At the PBEsol level, ordered Sn0.2Si0.8C in P3m1, no. 156 (uniaxial [11-20] strain of +3%) shows a mean lateral strain ε_lat of -0.503 %.